Computed values

We ran B3LYP-D4/C-PCM with no outer waters on [Au(C10H13N2O8)(OH)]3− in water (linear, singlet, ligand bound by 1 carboxyl O, protonated at amine N; ligand, in any protonation state: ethylenediaminetetraacetate) and found that its distance from the Au center to the coordinated carboxyl oxygen is 2.052 Å and its Au–O(hydroxo) bond length is 2.012 Å.